{"formula": "gaseous Mo(allyl)(CO)", "case": "name: (allyl)(carbonyl)molybdenum", "xc": "binary-encounter-Bethe (BEB) theory on Hartree-Fock orbitals with an ωB97M-V threshold", "remark": "not checked against measurements; Hartree-Fock's electronic state may differ from DFT's; a ground state's spin is unsure", "electron-impact ionisation rate coefficient for Maxwellian electrons at kT = 2 eV [m³/s]": 1.2e-15, "electron-impact ionisation rate coefficient for Maxwellian electrons at kT = 3 eV [m³/s]": 6.2e-15, "electron-impact ionisation rate coefficient for Maxwellian electrons at kT = 5 eV [m³/s]": 3e-14, "electron-impact ionisation rate coefficient for Maxwellian electrons at kT = 10 eV [m³/s]": 1.3e-13}
{"formula": "gaseous ZrS2", "case": "name: zirconium disulfide", "xc": "binary-encounter-Bethe (BEB) theory on Hartree-Fock orbitals with an ωB97M-V threshold", "remark": "not checked against measurements; Hartree-Fock's electronic state may differ from DFT's", "electron-impact ionisation rate coefficient for Maxwellian electrons at kT = 2 eV [m³/s]": 1.1e-15, "electron-impact ionisation rate coefficient for Maxwellian electrons at kT = 3 eV [m³/s]": 7e-15, "electron-impact ionisation rate coefficient for Maxwellian electrons at kT = 5 eV [m³/s]": 3.5e-14, "electron-impact ionisation rate coefficient for Maxwellian electrons at kT = 10 eV [m³/s]": 1.4e-13}